Calculated properties

CaRh4B4 (P42/n) | DFT (r2SCAN) | Drude plasma energy ħΩ_p 3.13 eV | rms Fermi velocity ⟨v_F²⟩^(1/2) 3.49 ×10⁵ m/s | product of resistivity and mean free path 18.6 ×10⁻¹⁶ Ω m² | lowest free-carrier plasma energy 1.90 eV | largest intraband plasma frequency 4.70 eV | product of bulk resistivity and mean free path (ρ0λ) along the optimal axis 8.68 ×10⁻¹⁶ Ω m²
NaPbVO5 (C2/c) | r2SCAN shifted to the HSE06 gap | n∞ 2.06 | high-frequency dielectric constant ε∞ 4.22 | real refractive index (589 nm) 2.14 | long-wavelength refractive-index anisotropy 0.124 | birefringence at 589 nm 0.145 | νd 16
Zr2NiN (Cmcm) | DFT (r2SCAN) | Zr–N nearest-neighbor distance 2.25 Å | Ni–Ni nearest-neighbor distance 2.56 Å
niobium germanium carbide MAX phase (P63/mmc) | DFT (r2SCAN) | incompressibility 206 GPa
Ba4PtAu (P4/mmm) | DFT (r2SCAN) | formation energy per atom -0.61 eV per atom
ordered Cu2Sn0.5Ge0.5 (Cmcm) | DFT (r2SCAN) | ρλ along the worst axis 14.2 ×10⁻¹⁶ Ω m²
CuFeAu2O6 (C2/c) | r2SCAN+U | formation energy per atom -0.58 eV per atom
NaLaCu2F8 (I422) | DFT (r2SCAN) | atomic volume 13.3 A^3/atom
VWMo6 (Cmmm) | DFT (r2SCAN) | shear elastic modulus 122 GPa | Young's modulus 319 GPa | Poisson ratio (ν) 0.30 | ρ 10.9 g/cc | bulk modulus under hydrostatic loading 270 GPa | A^U 0.25
Zr2NiIr (P21/m) | DFT (r2SCAN) | formation energy per atom -0.74 eV per atom
LaZnSn (P-6m2) | DFT (r2SCAN) | density of states at the Fermi level 0.62 per eV per atom
DyAsTe (Pnma) | DFT (r2SCAN) (remark: 4f levels left out) | first-order pressure coefficient of the electronic gap 0.5 meV/GPa | calculated hydrostatic deformation potential of the gap (dE_g/dlnV) -0.04 eV | calculated slope of the minimum direct gap vs. ln(V/V0) -0.54 eV | bulk modulus under hydrostatic loading 70.2 GPa